Simulation summary

Pt(CH2)(CH3)2Cp adsorbed on Si-terminated PtSi(011) (axes b < a < c) was studied in rev-vdW-DF2, where its total net Bader charge summed over the adsorbate atoms equals -1.76 e, its Δφ on adsorption at 1.58 nm² per adsorbate equals -0.82 eV and its maximum harmonic vibrational wavenumber of the adsorbate equals 3127 1/cm.